First-principles data

monoclinic SrCu2ThS4 (strontium copper thorium sulfide) (Pc) was studied in HSE06, where its calculated band gap equals 2.4 eV.
LaTiO2N (Imma) was studied in HSE06, where its calculated band gap equals 2.1 eV.
trigonal Bi2ZnO6 (bismuth zinc oxide) (P-31m) was studied in HSE06, where its calculated band gap equals 1.2 eV. As measured, Bi2ZnO6 (P42/mnm) has an optical gap of 1.53 eV (diffuse reflectance).
Within r2SCAN+rVV10, orthorhombic Ba2CdSb2 (barium cadmium antimonide) (Ibam) is found to have a calculated band gap of 0.5 eV.
Within r2SCAN+rVV10, monoclinic iron(III) titanate (Cc) is found to have a calculated band gap of 1.5 eV. In experiments on Fe2TiO5 (pseudobrookite, Cmcm), the band gap is 2.3 eV (single crystal, approximate value).
hexagonal RbBeSb (rubidium beryllium antimonide) (P63/mmc) was studied in HSE06, where its calculated band gap equals 1.2 eV.
Within PBE, monoclinic La2NiOsO6 (lanthanum nickel osmium oxide) (P21/c) is found to have a calculated band gap of 0.2 eV.
Within HSE06, orthorhombic CsRbK2O2 (cesium rubidium potassium oxide) (Pmn21) is found to have a calculated band gap of 3.6 eV.